Hf1 Nb1 Si8 Ti2 in Amm2, #38, (001) plane strained biaxially by +4.5% / SevenNet-l3i5 (machine-learned potential) / energy relative to the unstrained structure 48.82 meV atom⁻¹ / mean in-plane stress σ∥ (positive = tensile) 10.89 GPa
O6 Si2 Ti1 in C2, #5, at p = 7.5 GPa / mBJ / calculated Eg^dir 5.333 eV
Bi1 O6 Pb2 Sc1 in P4/mmm, #123 / PBE0 / calculated energy gap 1.52 eV
Cs6 I4 O1 in R-3c, #167 / MACE-MPA-0 (machine-learned potential) / arithmetic mean of the Voigt and Reuss shear moduli 5.09 GPa / VRH Young's modulus 12.95 GPa / elastic stiffness coefficient c11 16.35 GPa / elastic stiffness coefficient c12 5.90 GPa / elastic stiffness coefficient c13 4.77 GPa / elastic stiffness coefficient c33 21.90 GPa
Ba1 Fe2 Hf1 O6 in R3, #146, (0001) plane strained biaxially by -2.4% / DFT-PBEsol / magnetic moment per atom 0.00 μ_B/atom
GeSi2O6 in C2, +1.5% uniaxial strain along [001], other dimensions held / DFT-PBE / calculated energy gap 4.53 eV
SnHg3S4 in P4/mmm / rev-vdW-DF2 / E_form -0.23 eV atom⁻¹
Hf2 O6 Ti1 in P-3m1, #164 / DFT-PBEsol / E_form -3.27 eV atom⁻¹